Compound & System & Method & Remark & Si 2p3/2 binding energy (referenced to the vacuum level of the adsorbate-free surface, calibrated to one measured line) [eV] & Si 2p3/2 core-level shift with respect to the substrate line [eV] \\
\hline
p(2×2) asymmetric-dimer phase of clean Si$_{0.5}$Ge$_{0.5}$(100) & surface Si atom (bonded to 3 Ge, and to Ru of the adsorbate; 0.4 Å below the adsorbate-free surface's top heavy atom) beside intact adsorbed RuCp2, coverage 0.82 per nm² & HSE06 ΔSCF on r²SCAN+rVV10 geometries & its lab check passed, but had no case like this; one random arrangement of the alloy; partly dissociated, with a bond stretched by over 18% & 104.17 & -0.06 \\
α-cristobalite SiO$_{2}$(101) surface with 2.4 OSi(CH3)3 and 2.4 OH groups per nm² & Si atom (in F2Si; bonded to 2 F, and to C and Si of the surface) of reacted SiF2 (turned into CH3F2Si (with CH3 from the slab, on Si)), coverage 0.61 per nm² & HSE06 ΔSCF on r²SCAN+rVV10 geometries & its lab check passed, but had no case like this; one of several forms of this termination; other products may be lower & 107.05 & -0.82 \\
β-Si$_{3}$N$_{4}$(0001) (6.0 NH$_{2}$/nm², 6.0 NH/nm²) & Si atom (in Cl4Si2; bonded to 3 Cl and Si) of the adsorbed product of the step N-Si(SiCl3)Cl2* + H → N-Si(SiCl3)Cl* + HCl (earlier: Si2Cl6 binds at N-H and loses Cl as HCl; SiCl3 = trichlorosilyl), coverage 0.67 per nm² & HSE06 ΔSCF on r²SCAN+rVV10 geometries & its lab check passed, but had no case like this; the product may have lower forms & 107.20 & 2.53 \\
Si(100)-(2×1), with one Cl on each dimer atom & surface Si atom (bonded to 3 Si, and to C of the adsorbate; 1.8 Å below the adsorbate-free surface's top heavy atom) beside reacted AlHMe2 (split into CH4AlCl (with Cl from the slab, on Cl) and CH3 (on Si)), coverage 0.85 per nm² & HSE06 ΔSCF on r²SCAN+rVV10 geometries & its lab check passed, but had no case like this; other products may be lower & 105.36 & 0.29 \\